{"formula": "Ag1 Ca2 Ga1 Te4", "sg": "I-42m, no. 121", "case": "bands: hse06, direction: fastest, kelvin: 300, field: 20, length: 50, mass: 0.35", "xc": "ensemble Monte Carlo (on r2SCAN's valleys corrected by HSE06, with an input set by hand)", "remark": "with an input chosen by hand, with the atoms held under strain", "peak drift velocity v_p of electrons [10⁷ cm/s]": 0.60, "field E at which electron v_d reaches 90% of v_max [kV/cm]": 49, "drop in electron drift velocity from its peak to its value at twice the peak field [%]": 15, "drift velocity of electrons in an electric field of 20 kV/cm [10⁷ cm/s]": 0.26, "average energy per electron in an electric field of 20 kV/cm [eV]": 0.047, "mean electron velocity over the first 50 nm of travel (E = 20 kV/cm) [10⁷ cm/s]": 0.24}
{"formula": "Au1 K2 P1", "sg": "Cmcm, no. 63", "xc": "DD-r2SCANH with spin-orbit coupling", "lowest direct band-to-band transition energy minus band gap in DD-r2SCANH [eV]": 0.00}
{"formula": "GaSiO3", "sg": "P-31m", "xc": "r2SCAN0", "calculated direct band gap [eV]": 6.80, "theoretical density [g/cm3]": 4.32, "decomposition energy (negative if stable) [meV/atom]": 52}
{"formula": "Al4 Gd3 O12 Sm1", "sg": "Pm, no. 6", "xc": "r²SCAN", "remark": "4f moments left out; the magnetic order is undecided", "net magnetization [μB per atom]": 0.35}
{"formula": "Ge1 In2 N4 Zn1", "sg": "Pc, no. 7", "case": "temperature: 600, bands: hse06, carriers: holes, doping: 19", "xc": "strained cells' stresses (r2SCAN)", "longitudinal modulus used as AMSET input [GPa]": 259}
{"formula": "CoPt3O6", "sg": "Cmmm", "xc": "Boltzmann equation in r2SCAN+U", "remark": "without scattering by spins", "κ_lat anisotropy ratio (max/min) at 300 K from BTE calculations using r2SCAN with a Hubbard U correction": 1.77, "κ_lat along the lowest-conductivity axis (T = 300 K, BTE, r²SCAN+U) [W/m-K]": 21.61, "average lattice thermal conductivity at 300 K (r2SCAN+U) [W/m-K]": 28.8}
{"formula": "MnSc4Se7", "sg": "Cm", "xc": "time-dependent r2SCAN", "energy of the dominant peak in the electron energy-loss spectrum from time-dependent DFT [eV]": 18.9}
{"formula": "LaCoTeO6", "sg": "P-31c", "xc": "r2SCAN+U", "remark": "without LO-TO splitting", "highest optical phonon frequency at Γ [1/cm]": 731}
{"formula": "1T-PtS₂", "case": "temperature: 300, mass of: S, mass: 86.3", "xc": "Boltzmann equation in r2SCAN+rVV10, with S's mass set to 86.3", "average lattice thermal conductivity at 300 K (BTE, r2SCAN) with the atomic mass of one element changed [W/m-K]": 59.69, "phonon thermal conductivity κ_ph in the highest-κ direction at 300 K, from the Boltzmann equation with r2SCAN and a modified mass for one element [W/m-K]": 87.77, "lattice thermal conductivity along the least conductive direction at 300 K (BTE, r2SCAN, one element's atomic mass modified) [W/m-K]": 3.55, "ratio of κ_ph along the most conductive direction to that along the least conductive at 300 K with one element assigned a different mass (Boltzmann transport, r²SCAN meta-GGA)": 24.74, "isotopically pure average lattice thermal conductivity at 300 K (r2SCAN, BTE, one element's mass changed) [W/m-K]": 61.22, "mean phonon Γ/ω at 300 K (r2SCAN BTE, atomic mass of one species altered) [%]": 0.22}
{"formula": "BaYCuTe3", "sg": "Cmcm", "xc": "HSE", "formation enthalpy [eV/atom]": -1.50}
{"formula": "Cu4 Er1 Ge2", "sg": "P4₂/mnm, no. 136", "xc": "r²SCAN", "theoretical density [g/cm3]": 9.04, "decomposition energy (negative if stable) [meV/atom]": 27, "density of states at the Fermi level [per eV per atom]": 0.38}
{"formula": "(010) Fe3 Ga2 Mn3 surface", "sg": "Pmmm, no. 47", "xc": "r²SCAN", "surface energy [J/m2]": 1.89}
{"formula": "Ag1 Ga1 Te3 Zn1", "sg": "Cm, no. 8", "case": "temperature: 300, grain: 20", "xc": "Boltzmann equation in PET-MAD, on a structure that the potential relaxed and DFT didn't", "orientationally averaged lattice thermal conductivity κ_lat with grain-boundary scattering (d = 20 nm, T = 300 K, ML potential, BTE) [W/m-K]": 1.07}
{"formula": "(130) Co1 Mn2 surface", "sg": "Cmcm, no. 63", "xc": "r²SCAN", "surface energy [J/m2]": 2.19}
{"formula": "As3 Be2 P1 Sn2", "sg": "C2, no. 5", "xc": "r2SCAN+rVV10", "calculated band-gap energy [eV]": 0.95}
{"formula": "(100) Hf1 In1 surface", "sg": "P4/mmm, no. 123", "xc": "r²SCAN", "work function [eV]": 4.19}